Calculated properties

DFT-r2SCAN gives MgSnZn2O4 (C2/m) a shortest distance from Mg to its first shell of neighbours of 2.112 Å and a longest distance from Mg to its first shell of neighbours of 2.150 Å. DFT-PBE predicts that MgI2O6 (P2_1, No. 4) has a shortest distance from Mg to its first shell of neighbours of 2.081 Å and a longest distance from Mg to its first shell of neighbours of 2.146 Å.